First-principles data

- SiTi (No. 62), P at an interstitial site (Pᵢ), energetically preferred site, P with 4 Ti and 4 Si neighbors: r2SCAN meta-GGA closest P-Ti contact 2.27 Å, closest P-Si contact 2.41 Å, P offset from the nearest ideal Ti position 1.97 Å